## β-phase Si₃N₄ (0001) surface functionalized with NH₂ at 6.0 groups/nm² and NH at 6.0 groups/nm², etch step (*N)2(*NH)TiF + HF(g) → (*N)2TiF2···*NH2 (HF adding across the Ti-N back bond (to *NH); Ti in place of the reacting Si atom), lateral cell size: 1.50 nm²
transition-state theory on RPBE//r2SCAN+rVV10 results
remark: r2SCAN+rVV10 missed its lab check on barriers
log10 of the rate of crossing the barrier in s⁻¹ (from the gas at 1 Torr, per free site, 250 °C): -1.6
log10 of the rate of crossing the barrier in s⁻¹ (from the gas at 1 Torr, per free site, 600 °C): 0.2
log10 of the rate constant of crossing the barrier in s⁻¹ (from the adsorbed state, 25 °C): -1.4
log10 of the rate constant of crossing the barrier in s⁻¹ (from the adsorbed state, 250 °C): 4.6
log10 of the rate constant of crossing the barrier in s⁻¹ (from the adsorbed state, 600 °C): 7.9

## gas-phase abstraction Ru(CH3)Cp(CO)2 + O → Ru(CH2)Cp(CO)2 + OH
r2SCAN-D4 on a saddle from the learned potential OrbMol-v2 results
remark: not checked against measurements; DFT didn't confirm this saddle
transition-state electronic energy relative to the separated reactants (triplet path, step 2 of 2): -46.4 kJ/mol

## Co in #194, step running along the [0001] direction on the (101̄0) facet, (41̄3̄0) vicinal slab, no reconstruction, step height 1 layer, terrace width 8.6 Å, short first interlayer spacing on the terrace, lowest-energy step-edge termination (PBEsol), minimum coordination number 7 at Co
LDA on rescaled PBEsol geometries results
remark: the same calculation in r2SCAN+rVV10 missed its lab check
step formation energy per period: 708 meV
step formation energy per length: 180.8 meV/Å

## wurtzite GaN, fluorine substituting for nitrogen neighboring fluorine substituting for nitrogen (F(N)–F(N)), charge +1, spin 1/2, about C1 symmetry, nucleus: Ga with 4 N at 1.94 to 1.95 Å, 3.2 Å from the atom with the most spin
DD-PBE0 on HSE06 geometries results
remark: this charge is never the stable one; the isotropic part lacks core polarization
isotropic ⁶⁹Ga hyperfine coupling a: 64.4 MHz
axial ⁶⁹Ga hyperfine coupling b (A∥ = a + 2b): 4.50 MHz

## OH-terminated α-cristobalite SiO₂(101) with 4.9 single Si-OH groups per nm², band of the antisymmetric N-C stretch of CH3 bonded to N (mixed with the rock of CH3 bonded to N; 3 modes per cell) at the reacting site before the step O-Mo(NMe2)3* → O-MoH(NMe2)2* + MeN=CH2 (earlier: Mo(NMe2)4 binds at O-H and loses NMe2 as HNMe2), slab model with a cell area of 1.6 nm²
DFT-PBEsol results
remark: such values missed their lab check in r2SCAN+rVV10
harmonic wavenumber (intensity-weighted mean): 1156 cm-1

## GaAlAs₂ (P-4m2) doped with beryllium to 6.8×10²⁰ cm⁻³ (6.25% of the aluminum sites), ordered alloy, neutral dopants in a periodic supercell, undoped r2SCAN lattice parameters, without SOC
TASK on r2SCAN geometries results
remark: not checked against measurements
calculated band gap of the undoped host: 1.996 eV

## the gas-phase insertion CrO2Cl2 + SiCl2 → CrO2(SiCl3)Cl
PW6B95-D3(BJ)//ωB97X-D3(BJ) results
remark: the same calculation in ωB97M-V missed its lab check on transition metals' reaction enthalpies; a species has a lower, rearranged form
reaction enthalpy at 298 K: -183.4 kJ/mol

## •N≡Si2Ga dangling bond with an added H, near the interface of Si₃N₄ on polar-face GaN, interface 1, GaN (0001) (Ga face)/amorphous Si₃N₄, d = 1.3 Å into the Si₃N₄
DFT-HSE06 results
remark: one site in one model; shallow levels aren't counted; a lower structure may be missing; a form with H as a separate proton is probably lower
stable charge across the gap of GaN: 0.00 e

## a 3-atom Fe cluster on hydroxylated monoclinic HfO2(-111), with 2.3 terminal OH and 2.3 bridging OH per nm², lowest form found, unreacted with the surface
rev-vdW-DF2 results
remark: the same calculation in r2SCAN+rVV10 missed its lab check; rests on an intact structure that is metastable against reacting with the surface
binding energy per atom against isolated adatoms (positive if bound): 1.07 eV
energy per atom relative to the bulk metal: 2.15 eV
binding energy per atom against free atoms (positive if bound): 2.88 eV

## amorphous In-Ga-Zn oxide (In:Ga:Zn = 1:4:1), Ga atom (bonded to 4 O at 1.82 to 1.87 Å), defect-free, quenched sample 5
DFT-r2SCAN results
remark: such values missed their lab check; a learned potential made the glass
quadrupole coupling C_Q of ⁷¹Ga: 20.7 MHz
field-gradient asymmetry η: 0.47

## amorphous Al2O3 with 7.2 F per nm², C atom (bonded to 3 H and Al; one of 2 alike) of intact adsorbed AlMe2(OiPr), coverage 0.90 per nm²
r2SCAN ΔSCF on r2SCAN+rVV10 geometries results
remark: its lab check passed, but had no case like this; one small patch, and a learned potential made the glass; the surface is metastable, as it has a lower form; a bond of the surface opens
core-level C 1s binding energy (from the vacuum level of the adsorbate-free surface, calibrated to one measured line): 289.12 eV

## cleavage of the Zn-O bond of a Zn(OH)(H₂O)₂-OIn(OH)₂(H₂O) model cluster (oxide of In, Ga, Zn or Sn, e.g. IGZO, ITO) by oxalic acid in water, 3 additional explicit water molecules, 1 M etchant, pathway in which the metal first binds the incoming group
ωB97M-V/C-PCM//B3LYP-D4 results
remark: this method missed its lab check; the change with temperature is unreliable; the metal has fewer neighbors than in many solids, so may react far more easily than its film; the metal may hold too few waters; ωB97M-V's barriers on metals are below measured ones; forms with a further bridge, which can be much lower, were left out
log10 of the Eyring rate per bond in s⁻¹ (80 °C, 1 mol/L of etchant): 9.4

## hydroxylated cubic bixbyite In₂O₃(111) with 3.4 bridging OH groups per nm², reaction OH* + NH3 → NH2* + H2O (surface group's replacement), 1.78 nm² simulation cell
r2SCAN+rVV10 results
remark: not checked against measurements
adsorption energy before reaction (negative if bound): -1.12 eV
reaction energy (from the separated reactants to the separated products): 0.31 eV
reaction energy (from the separated reactants to the adsorbed products, before desorption): -0.49 eV
desorption energy of the gaseous product: 0.81 eV

## bixbyite Sc₂O₃, vacant oxygen site neighboring fluorine substituting for oxygen (Va(O)–F(O)), charge state -3
DFT-r2SCAN results
remark: such values missed their lab check
initial-state O 1s binding-energy shift from the perfect crystal (one atom 2.0 Å from the defect's centre): -0.43 eV
initial-state O 1s binding-energy shift from the perfect crystal (one atom 3.0 Å from the defect's centre): -0.62 eV
initial-state O 1s binding-energy shift from the perfect crystal (one atom 3.2 Å from the defect's centre): -0.30 eV
initial-state O 1s binding-energy shift from the perfect crystal (one atom 3.3 Å from the defect's centre, the lower in value of 2 sorts there): -0.40 eV
initial-state O 1s binding-energy shift from the perfect crystal (one atom 3.3 Å from the defect's centre, the higher in value of 2 sorts there): -0.34 eV
initial-state O 1s binding-energy shift from the perfect crystal (one atom 3.8 Å from the defect's centre): -0.48 eV

## bulk solid SnF₄ in I4/mmm, etch reaction SnF4(s) + 2 CH3COOH(g) → SnF2(CH3COO)2(g) + 2 HF(g)
HSE06-D3(BJ)//r2SCAN+rVV10 results
remark: only r2SCAN+rVV10 has a lab check's verdict
overall reaction energy per atom removed: 1.10 eV

## MFM capacitor at V = 0 (film: Pca21 Hf₀.₅Zr₀.₅O₂ (001), both electrodes: Rh (110)), film thickness 8 cation planes, chemically ordered alloy, face-centered cubic rhodium strained in-plane to match the film, atomically sharp interfaces, single-domain state, P measured from cubic fluorite
LDA on r2SCAN+rVV10 geometries results
remark: not checked against measurements
out-of-plane electric field in the film (negative if it opposes the polarization): 2.2 MV/cm

## polar orthorhombic (Pca21) HfO₂ with N on 3.12% of the anion sites and compensating vacancies on 1.56% of the O sites, (111) thin film, ε_biaxial = 0%, Hf₃₂O₆₁N₂ supercell, coherent switching via Pbcm with oxygen passing through the cation layers
r2SCAN+rVV10 results
remark: this method missed its lab check; real films switch at far lower fields
intrinsic coercive field from the path's steepest slope (forward): 20.0 MV/cm
intrinsic coercive field from the path's steepest slope (backward): 19.0 MV/cm

## Zr_1 on Cu(111)
DFT-PBEsol results
remark: the same calculation in r2SCAN+rVV10 missed its lab check on barriers; functionals disagree on its spin
hopping diffusion barrier in the easiest direction: 0.035 eV

## AuAl₂ in #225, rhodium diffusion via vacancies, on the Al sublattice, in a pair with one Al vacancy
RPBE on r2SCAN geometries results
remark: not checked against measurements; activation energies built on it missed their lab check
migration barrier (in all three dimensions): 1.88 eV
top of the highest hop in which the guest moves (above the lowest guest-vacancy pair): 1.88 eV

## Ru in P63/mmc, S trapped at a vacancy, S next to 9 Ru
DFT-r2SCAN results
remark: not checked against measurements; the small cell strains the interstitial, raising its energy
binding energy of interstitial S to the vacancy (positive if they attract, without zero-point energy): 4.90 eV
binding energy of interstitial S to the vacancy (positive if they attract, with zero-point energy): 4.96 eV

## c-Si, substitutional boron (B(Si)), charge state -1
PBEsol (partly with r2SCAN force constants) + T-matrix results
remark: not checked against measurements
lowest resonant phonon-scattering frequency (sharp or broad, from the scattering phase shifts): 6.4 THz

## solid Fe(C6H6O)(CO)3 (C6H6O has SMILES C=c1ccoc1=C), molecular crystal, space group P2/c, Z = 4 in the primitive cell
rev-vdW-DF2 results
remark: this method missed its lab check on differences between like compounds; melting and decomposition are ignored; this method overstates metal-organics' vapor pressures, on average over tenfold; this functional's sublimation energies depend on the pseudopotentials
log10 of the vapor pressure in Pa (-25 °C): -0.2
log10 of the vapor pressure in Pa (25 °C): 2.4
log10 of the vapor pressure in Pa (75 °C): 4.3
sublimation temperature at a vapor pressure of 1 Torr: 292 K

## F-43m GaP containing 7.7×10²⁰ cm⁻³ of Be_Ga defects (3.12% of Ga sites), neutral dopants arranged periodically, fixed undoped r2SCAN cell, without spin-orbit interaction
TASK on r2SCAN geometries results
remark: not checked against measurements
energy of the conduction valley at L relative to the band edge (undoped host): 0.232 eV
change on doping in the energy of the conduction valley at L relative to the band edge: -0.002 eV
energy of the conduction valley at Γ relative to the band edge (undoped host): 0.797 eV
change on doping in the energy of the conduction valley at Γ relative to the band edge: 0.002 eV

## zinc blende GaAs, platinum interstitial (Ptᵢ), minimum-energy configuration at every charge state
DFT-HSE06 results
transition level above the valence band top at a hydrostatic volume change of -1.5% (+1/0): 0.202 eV
transition level above the valence band top at a hydrostatic volume change of +1.5% (+1/0): 0.251 eV
transition level above the valence band top at -2% biaxial strain in the (001) plane in the most favourable orientation (+1/0): 0.147 eV
transition level above the valence band top at +2% biaxial strain in the (001) plane in the most favourable orientation (+1/0): 0.186 eV
transition level above the valence band top at -1% strain under uniaxial stress along [110] in the most favourable orientation (+1/0): 0.183 eV
transition level above the valence band top at +1% strain under uniaxial stress along [110] in the most favourable orientation (+1/0): 0.224 eV

## In-Zn-O in the amorphous phase (In:Zn at. ratio 1:5), O atom (bonded to 4 Zn; 3.83 Å from the defect) at interstitial H (charge -1; as a hydroxyl; nearest metals Zn at 2.0 Å, Zn at 2.3 Å, Zn at 2.5 Å, Zn at 2.5 Å and Zn at 2.8 Å)
DFT-r2SCAN results
remark: not checked against measurements; a learned potential made the glass; it may ionize in a larger cell; metals trap two of the electrons, and in HSE06 such forms are almost never as stable as charge +1; without the cell's charged background, about 0.2 eV higher per unit of positive charge; with the core hole its sign may differ
initial-state O 1s binding-energy shift (relative to its element's mean in the defect-free film): 0.18 eV
initial-state O 1s binding-energy shift (relative to the same atom without the defect): 0.08 eV

## TS1 structure on the aqueous-phase pathway for Al–O scission of Al(OH)F(H₂O)-OAl(OH)₂(H₂O) (a molecular model of Al₂O₃) by the HF₂⁻ anion, 3 further explicit waters, etchant at 1 mol/L, a path on which the metal first binds the new group; at this point: Al-F forms
ωB97M-V/SMD//B3LYP-D4 results
Al-O Wiberg bond order (bond to the leaving group): 0.47
intrinsic atomic orbital charge on the central Al: 1.54 e
intrinsic atomic orbital charge on the leaving O: -0.91 e
Al-F Wiberg bond order (forming bond): 0.12

## the reaction CH3CHO* → CH3CO* + H* on Al/Cu-terminated η2-CuAl(001) (axes b < c < a)
harmonic transition-state theory on rev-vdW-DF2 results
remark: this method missed its lab check on barriers
log10 of the forward rate constant in s⁻¹ (200 °C): 7.1
log10 of the forward rate constant in s⁻¹ (300 °C): 8.1
log10 of the forward rate constant in s⁻¹ (400 °C): 8.8
log10 of the backward rate constant in s⁻¹ (300 °C, per site at unit coverages): 10.5
log10 of the reaction probability per collision from the gas (300 °C): 0.0

## heavily yttrium-doped GaN (P63mc, 2.78% of the gallium replaced, 1.2×10²¹ dopant atoms/cm³), neutral dopants arranged periodically, fixed undoped r2SCAN cell, without spin-orbit interaction
TASK on r2SCAN geometries results
remark: not checked against measurements
dopant scattering potential for electrons (rms matrix element times cell volume, between states 0.61 Å⁻¹ apart and 1.21 eV from the band edge): 30 eV Å³

## amorphous SrTiO3, reaction Sr-O + NH3 → Sr-NH2 + H-O of one molecule with one Sr-O bond, at one 2.41 Å bond picked for a low transition state, with the attacked Sr bonded to 7 O, and the leaving O to 2 Ti and 1 Sr at angles of 106° and 159° to the bond
transition-state theory on r2SCAN+rVV10 results
remark: not checked against measurements; a learned potential made the glass; other bonds change too; may be several orders of magnitude too high; the search is unsure in glasses with a metal; rough, as the saddle's unstable mode wasn't resolved; the attacked bond doesn't fully break; no tunnelling or back reaction
log10 of the rate per bond in s⁻¹ (in equilibrium with the gas at 1 bar, 25 °C): -2.3

## reaction Rh(C2H4)(acac)* → Rh(acac)* + C2H4* on Rh(100), acac: acetylacetonate
harmonic transition-state theory on rev-vdW-DF2 results
remark: this method missed its lab check on barriers
log10 of the forward rate constant in s⁻¹ (200 °C): 6.4
log10 of the forward rate constant in s⁻¹ (300 °C): 7.4
log10 of the forward rate constant in s⁻¹ (400 °C): 8.2
log10 of the backward rate constant in s⁻¹ (300 °C, per site at unit coverages): 8.5

## gas-phase ligand exchange between Sn(CH₃)₄ and Zn(C₂H₅)₂ to form Sn(C₂H₅)(CH₃)₃ and Zn(C₂H₅)(CH₃)
CCSD(T)//ωB97X-D3(BJ) results
remark: not checked against measurements
reaction enthalpy at 298 K: -8.0 kJ/mol

## Ni in Fm-3m, free-standing 1.73 nm thick (100) film, 10 atomic layers
r2SCAN on rescaled PBEsol geometries results
remark: a lower magnetic state may have been missed
density of states at the Fermi level: 1.24 states/(eV atom)